Simulation summary

compound  system  functional  entropy relative to the separated reactants at 298 K and 1 bar [J/(mol K)]  net Hirshfeld charge on the first reactant moiety [e]
reactant complex of the gas-phase insertion WH2Cp2 + SiF2 → WH(SiHF2)Cp2  singlet spin state  ωB97X-D3(BJ)  -159.6  0.30
the product complex of the gas-phase protolysis Sc(Me-amd)Cp2 + HCl → ScCp2Cl + HMe-amd  singlet; HMe-amd: N,N'-dimethylacetamidine, Me-amd: N,N'-dimethylacetamidinate  ωB97X-D3(BJ)  -170.3  0.20